MgZn3Te2SSe (No. 38) was studied in r2SCAN+rVV10, where its formation energy equals -0.8 eV per atom. KAg2BiCl6 (R-3) was studied in MS2 (remark: doubtful: it includes the strain energy of another functional's geometry), where its formation energy equals -1.0 eV per atom.